DFT results

- α-cristobalite SiO₂, neutral missing oxygen atom (VO), supercell size: 24 atoms: HSE06@PBE calculated width of the largest electronic gap close to EF 7.025 eV, calculated energy separation between the highest filled and lowest empty states 7.025 eV; vs experiment: undoped SiO2 (phase not stated): band gap 9.0 eV (300 K)
- trigonal ordered Sn₀.₅Ge₀.₅ (P3m1, no. 156): PET-OMAD-S (machine-learned potential) atomic volume 29 Å^3/atom
- 3R-MoSSe: WC mh* (harmonic average over directions) 0.768 m_e
- rhombohedral NbS₂ (R3̄m, no. 166): r²SCAN+rVV10 electronic DOS in a window of about ±0.2 eV centered on the Fermi energy 0.539 states/eV per atom, Fermi-surface average of vF 4.823 10⁵ m/s
- cubic Al (Fm3̄m, no. 225): r2SCAN meta-GGA (remark: doubtful) electronic DOS in a window of about ±0.4 eV centered on the Fermi energy 0.401 states/eV per atom
- C, phosphorus at a substitutional site (PC) in a sheet, 3.12% P-doped: DFT (PBE) net spin magnetisation per cell 1 Bohr magnetons, maximum spin magnetic moment on a single atom 0.056 Bohr magnetons
- hexagonal BN (P6̄m2, no. 187), 2D sheet, 2-layer stack: DFT-LDA (remark: doubtful) ionization energy 6.1 eV
- monoclinic ordered Sn₀.₅Ge₀.₅O₂ (P2₁/c, no. 14), (001) surface plane, 5.0 Å thick film: HSE06@PBE calculated lowest direct band-gap energy E_dir 2.372 eV
- wurtzite AlN (P63mc), neutral Al vacancy, under -0.5% of biaxial strain in the (0001) plane, 36-atom cell: DFT (PBEsol) net spin magnetisation per cell 3.001 Bohr magnetons, maximum spin magnetic moment on a single atom 0.415 Bohr magnetons
- trigonal HfTi₂N₃ (P3̄m1, no. 164): MACE-MPA-0 (machine-learned potential) atomic volume 10 Å^3/atom
- rhombohedral Zn₂AsBr (R3m, no. 160): DFT-LDA atomic volume 24 Å^3/atom
- CsKPdBr4 (Pmmm), neutral K vacancy, 28-atom cell, from the pure elements: r2SCAN meta-GGA (remark: doubtful: it includes the strain energy of another functional's geometry) formation energy 4.7 eV
- Ba3SrF8 (Pm-3m): DFT-LDA bulk modulus B0 79 GPa
- hexagonal ordered Si₀.₅Ge₀.₅ (P6̄m2, no. 187), bismuth substitutional on germanium (BiGe), +0.8% (0001) epitaxial strain, dopant fraction 1/18: GFN1-xTB (tight binding) calculated energy separation between the highest filled and lowest empty states 0.000 eV
- trigonal Pb₃C₂Ge (P3m1, no. 156), (112̄0) surface plane, 7.8 Å thick film: DFT (PBEsol) γ_surf 0.6 J/m2
- ScTaC2 (R-3m), (11-20) surface, 6.3 Å film: RPBE (remark: doubtful: it includes the strain energy of another functional's geometry) γ_surf 2.9 J/m2